{"compound": "(11-20)-oriented In2Ga2BAs5 surface", "space_group": "R3m, no. 160", "system": "t_film = 4.0 Å", "method": "r²SCAN+D3(BJ)", "remark": "doubtful: it includes the strain energy of another functional's geometry", "surface energy [J/m2]": 0.47}
{"compound": "(10-10)-oriented Li2IrSi3 surface", "space_group": "P6_3/mmc, no. 194", "system": "t_film = 4.3 Å", "method": "r²SCAN+SOC", "remark": "doubtful: it includes the strain energy of another functional's geometry", "surface energy [J/m2]": 0.96}
{"compound": "(11-20)-oriented LaFe surface", "space_group": "R-3m, no. 166", "system": "t_film = 7.9 Å", "method": "MACE-MPA-0 (machine-learned potential)", "surface energy [J/m2]": 1.03}
{"compound": "(100)-oriented Ag2SnTe3 surface", "space_group": "Cmc2_1, no. 36", "system": "t_film = 13.5 Å", "method": "HSE06", "surface energy [J/m2]": 0.12}
{"compound": "(110)-oriented Cu2HgGeS2Te2 surface", "space_group": "Fmm2, no. 42", "system": "t_film = 14.5 Å", "method": "LDA", "remark": "doubtful: it includes the strain energy of another functional's geometry", "surface energy [J/m2]": 0.59}
{"compound": "(001)-oriented SiO2 surface", "space_group": "P2_1/c, no. 14", "system": "t_film = 4.1 Å", "method": "PBEsol", "surface energy [J/m2]": 0.53, "experiment": "SiO2 (phase not stated): mean surface energy 0.287 J/m² (surface free energy in vacuo)"}
{"compound": "(100)-oriented CoCu4Al5 surface", "space_group": "C2/m, no. 12", "system": "t_film = 15.0 Å", "method": "WC", "remark": "doubtful: it includes the strain energy of another functional's geometry", "surface energy [J/m2]": 1.78}
{"compound": "TiNb2Mo3", "space_group": "Cmm2", "system": "(010) surface, 4.5 Å film", "method": "PET-MAD-S 1.6 (machine-learned potential)", "surface energy [J/m2]": 2.48}
{"compound": "RuPt2Au", "space_group": "R-3m", "system": "(11-20) surface, 8.3 Å film", "method": "PBEsol", "surface energy [J/m2]": 2.24}
{"compound": "RbFeMo2O8", "space_group": "P-3", "system": "(10-10) surface, 4.9 Å film", "method": "PBEsol", "remark": "not the ground state", "surface energy [J/m2]": 0.32}
{"compound": "(101)-oriented Hf3Ge2 surface", "space_group": "P4/mbm, no. 127", "system": "t_film = 9.7 Å", "method": "r²SCAN+SOC", "remark": "doubtful: it includes the strain energy of another functional's geometry", "surface energy [J/m2]": 2.28}
{"compound": "Y3RhGa3Sn2", "space_group": "P-62m", "system": "(10-10) surface, 18.6 Å film", "method": "PBEsol", "surface energy [J/m2]": 0.98}
{"compound": "RbAu2AsS4", "space_group": "I222", "system": "(010) surface, 11.8 Å film", "method": "vdW-DF-C09", "remark": "doubtful: it includes the strain energy of another functional's geometry", "surface energy [J/m2]": 0.25}
{"compound": "(001)-oriented SnNb2O6 surface", "space_group": "C2/c, no. 15", "system": "t_film = 5.6 Å", "method": "HSE06", "remark": "doubtful: the cells may differ in a second way, such as a distortion that only some of them made, so their differences needn't come from the stated change", "surface energy [J/m2]": 0.32}
{"compound": "PdNiIn2Bi", "space_group": "P3m1", "system": "(11-20) surface, 6.7 Å film", "method": "HSE06", "remark": "doubtful: it includes the strain energy of another functional's geometry", "surface energy [J/m2]": 0.68}
{"compound": "(100)-oriented Ba2Mg6In surface", "space_group": "C2/m, no. 12", "system": "t_film = 15.9 Å", "method": "HSE06", "remark": "doubtful: it includes the strain energy of another functional's geometry", "surface energy [J/m2]": 0.46}
{"compound": "(110)-oriented BaMgGe surface", "space_group": "P2_13, no. 198", "system": "t_film = 5.1 Å", "method": "SevenNet-l3i5 (machine-learned potential)", "surface energy [J/m2]": 0.35}
{"compound": "(100)-oriented Fe2Co5Si surface", "space_group": "Pbam, no. 55", "system": "t_film = 7.2 Å", "method": "r2SCAN", "surface energy [J/m2]": 2.44}
{"compound": "(110)-oriented CrFeCoGa surface", "space_group": "F-43m, no. 216", "system": "t_film = 6.0 Å", "method": "PBEsol", "remark": "doubtful", "surface energy [J/m2]": 2.40}
{"compound": "(010)-oriented Au2Ag3 surface", "space_group": "Fdd2, no. 43", "system": "t_film = 10.5 Å", "method": "PBEsol", "remark": "doubtful: the cells may differ in a second way, such as a distortion that only some of them made, so their differences needn't come from the stated change", "surface energy [J/m2]": 1.03}
{"compound": "(111)-oriented AuCu3-type YPd3 surface", "system": "t_film = 9.4 Å", "method": "LDA", "remark": "doubtful: it includes the strain energy of another functional's geometry", "surface energy [J/m2]": 1.76}
{"compound": "(11-20)-oriented layered LiRhO2 surface", "space_group": "R-3m, no. 166", "system": "t_film = 6.1 Å", "method": "MACE-MPA-0 (machine-learned potential)", "surface energy [J/m2]": 1.53}
{"compound": "(0001)-oriented Ca2Pd6Sn surface", "space_group": "P-3m1, no. 164", "system": "t_film = 17.9 Å", "method": "WC", "remark": "doubtful: it includes the strain energy of another functional's geometry", "surface energy [J/m2]": 1.09}
{"compound": "(001)-oriented YBiO4 surface", "space_group": "P2/c, no. 13", "system": "t_film = 5.4 Å", "method": "HISS", "remark": "doubtful: it includes the strain energy of another functional's geometry", "surface energy [J/m2]": 0.98}